Formula & Case & Functional & Remark & Result \\
\hline
amorphous In2O3 & metal with a share of the trapped electrons at an O vacancy (charge 0) & HSE06 on r2SCAN geometries & such values missed their lab check, which had only other elements; a learned potential made the glass; most sites may ionize in a larger cell; some sites aren't minima in HSE06; some sites include a lasting rearrangement of the glass & mean magnitude of the ¹¹⁵In quadrupolar coupling constant C_Q over 21 sites where that atom is In 217 MHz; ¹¹⁵In quadrupole coupling e²qQ/h (C_Q), smallest magnitude among 21 sites occupied by In 86 MHz; upper end of the range of ¹¹⁵In C_Q magnitudes at 21 indium sites 406 MHz; variability (1 SD) in the magnitude of the ¹¹⁵In QCC (C_Q) across 21 In-occupied sites 73 MHz; absolute value of C_Q(¹¹⁵In), averaged over the 4 sites with 3-fold oxygen coordination 280 MHz; absolute value of C_Q(¹¹⁵In), averaged over the 11 sites with 4-fold oxygen coordination 200 MHz \\
amorphous oxide of In and Ga in the atomic ratio 1:5 & metal with a share of the trapped electrons at interstitial H (charge -1; with two electrons trapped on metals) & HSE06 on r2SCAN geometries & such values missed their lab check, which had only other elements; a learned potential made the glass; some sites include a lasting rearrangement of the glass; most sites are probably less stable than at charge +1 & mean magnitude of the ¹¹⁵In quadrupolar coupling constant C_Q over 8 sites where that atom is In 355 MHz; ¹¹⁵In quadrupole coupling e²qQ/h (C_Q), smallest magnitude among 8 sites occupied by In 237 MHz; upper end of the range of ¹¹⁵In C_Q magnitudes at 8 indium sites 424 MHz; variability (1 SD) in the magnitude of the ¹¹⁵In QCC (C_Q) across 8 In-occupied sites 61 MHz \\